Task: estimate the r²SCAN+rVV10 result for C<sub>11</sub>H<sub>11</sub>F<sub>5</sub>O<sub>3</sub>S [P-1].
Answer: energy above hull 351 meV/atom, cohesive energy 4.61 eV/atom and density 1.82 g/cm³